{"formula": "Ba3BiSb2O9", "sg": "#164", "xc": "r2SCAN", "remark": "metallic, and in good metals electrons carry most of the heat", "K/G": 1.95, "longitudinal sound velocity [km/s]": 5.54, "S-wave velocity VS [km/s]": 3.05, "mean sound velocity vm [km/s]": 3.40, "ΘD [K]": 405, "minimum lattice thermal conductivity κ_min [W m-1 K-1]": 1.0}
{"formula": "CH8GaN", "sg": "#15", "xc": "r2SCAN+rVV10", "average partial charge on nitrogen by Bader partitioning [e]": -1.18, "average partial charge on hydrogen by Bader partitioning [e]": -0.04, "average partial charge on gallium by Bader partitioning [e]": 1.22, "average partial charge on carbon by Bader partitioning [e]": 0.28}
{"formula": "Y3Cu4P4O2", "sg": "#139", "xc": "r2SCAN", "hyperbolic bandwidth [eV]": 0.25, "mean imaginary part of the interband dielectric function from 800 to 2500 nm": 10}
{"formula": "YSc5Ru4", "sg": "#123", "xc": "r2SCAN", "worst-axis ρ0λ [×10⁻¹⁶ Ω m²]": 13.1}